Computed values

Crystal & Space group & Case & Theory & Remark & Result \\
\hline
MgAl$_2$O$_4$ spinel & - & Ge dopant on an Al site & DD-RSH-CAM & - & distance from the Ge atom to its nearest neighbour, O (charge +1) 1.88 Å; displacement of the Ge atom from the lattice site (charge +1) 0.00 Å; distance from the Ge atom to its nearest neighbour, O (charge -1) 2.19 Å; displacement of the Ge atom from the lattice site (charge -1) 0.01 Å \\
gas-phase reaction GaMe2(OPh) → GaMe2 + OPh & - & - & a collision-limit estimate on r2SCAN-D4//PBE0-D3(BJ) & not checked against measurements & log10 of an upper bound on the high-pressure rate constant in s⁻¹ (200 °C) -16.6; log10 of an upper bound on the high-pressure rate constant in s⁻¹ (300 °C) -10.4; log10 of an upper bound on the high-pressure rate constant in s⁻¹ (400 °C) -6.0 \\
reaction Ir(acac)3* → Ir(acac)2* + acac* on Ir(111) precovered with 1.9 acac per nm² & - & 1.61 nm² cell, acac: acetylacetonate & harmonic transition-state theory on RPBE//rev-vdW-DF2 & the barrier may be too high, as the path starts above the reactants' lowest state; DFT didn't follow the whole path; may be too fast, as any rise to the separated fragments isn't counted & log10 of the reaction probability per collision from the gas (300 °C, if the layer doesn't block it) -67.1 \\
dissociative (e,2e) reaction of gas-phase SiH$_3$Br leading to neutral SiH$_3$ and the Br⁺ ion & - & - & B2GP-PLYP-D3(BJ)//ωB97X-D3(BJ) & not checked against measurements & thermochemical threshold energy at 0 K 15.54 eV \\
CH$_3$NH$_2$* → CH$_2$NH$_2$* + H* on the Ni/Si-terminated NiSi(010) surface (lattice parameters b < a < c) & - & - & harmonic transition-state theory on optB88-vdW//rev-vdW-DF2 & the same calculation in rev-vdW-DF2 missed its lab check on barriers & log10 of the forward rate constant in s⁻¹ (200 °C) -1.7; log10 of the forward rate constant in s⁻¹ (300 °C) 0.8; log10 of the forward rate constant in s⁻¹ (400 °C) 2.5; log10 of the backward rate constant in s⁻¹ (300 °C, per site at unit coverages) -2.4; log10 of the reaction probability per collision from the gas (300 °C) -4.4 \\
the gas-phase reaction In(tBu)Cl2 → InHCl2 + Me2C=CH2 & - & - & PBE0-D3(BJ) & not checked against measurements & reaction enthalpy at 298 K 97.5 kJ/mol; reaction entropy at 298 K and 1 bar 159 J/(mol K) \\
the gas-phase reaction Ta(OEt)5 + HF → TaF(OEt)4 + EtOH & - & - & PBE0-D3(BJ) & not checked against measurements & reaction enthalpy at 298 K -41.4 kJ/mol; reaction entropy at 298 K and 1 bar 51 J/(mol K) \\
antipolar orthorhombic (Pbca) HfO2 with Yb on 12.5% of the cation sites and compensating vacancies on 3.12% of the O sites & - & stress-free, one quasi-random Hf28Yb4O62 cell & r2SCAN & not checked against measurements; 4f levels left out & calculated band gap (counting any defect levels) 4.4 eV \\
reaction Co(tmeda)(C2H5)Cl* + H* → Co(tmeda)Cl* + C2H6* on Al/Co-terminated CoAl(110) & - & tmeda: tetramethylethylenediamine & optB88-vdW//rev-vdW-DF2 & the same calculation in rev-vdW-DF2 missed its lab check; the program warned about an electronic state & activation barrier from the separately adsorbed reactants 1.01 eV \\
the gas-phase dissociation ZrCl2(OMe)2 → ZrCl(OMe)2 + Cl & - & - & PBE0-D3(BJ)//ωB97X-D3(BJ) & not checked against measurements & bond dissociation energy at 0 K 5.05 eV \\
zinc-blende GaAs & F-43m & Re on Ga's site & r2SCAN & the spin is unsure & unpaired electrons (charge +1) 1; unpaired electrons (charge 0) 0.0; local moment on the Re atom (charge +1, in its PAW sphere) 0.74 μB \\
alpha-quartz SiO2 & P3221 & As on Si's site next to interstitial H, net spin 0 μB at charge +2 and 1 μB at charge +1 & HSE06 & it has rearranged away from the named sites; one charge is never the lowest (negative U); the pair isn't bound at some charges; such energies were too low in their lab check & vertical emission energy if radiative (electron capture at charge +2) 1.83 eV; vertical photoionization energy (hole release from charge +2) 6.00 eV \\
F at the Σ3 (111)[1-10] symmetric tilt grain boundary in bcc W & - & most stable site, one solute atom per 0.70 nm² & r2SCAN & - & shortest F-W distance from the solute 2.25 Å; Bader charge of the F solute -0.82 e; Voronoi volume of the F solute 12.7 Å³ \\
ferroelectric orthorhombic ZrO$_2$ & - & Er dopant on a Zr site & HSE06 & not checked against measurements & highest stable charge 1 e; lowest stable charge -1 e \\
layer of Br adatoms on Si-terminated ZrSi$_2$(021) (lattice parameters c < a < b) & - & 0.92 nm² cell & rev-vdW-DF2 & - & work function (4.4 per nm²) 4.90 eV; mean Bader charge per adsorbate (4.4 per nm²) -0.60 e; work function (5.5 per nm²) 4.78 eV; mean Bader charge per adsorbate (5.5 per nm²) -0.58 e; work function (6.6 per nm²) 4.89 eV; mean Bader charge per adsorbate (6.6 per nm²) -0.57 e \\
otherwise hydrogen-saturated 2×1 silicon (001) surface & - & band of the wag of BH2 bonded to two Si (one mode per cell) at the reacting site after the step B2H6(g) → BH3* + BH3(g) (at the two atoms of one dimer (bare Si and bare Si)), 2.4 nm² cell & rev-vdW-DF2 & not checked against measurements; the product may have lower forms & infrared intensity (per cell, field normal to the surface) 1.9 km/mol \\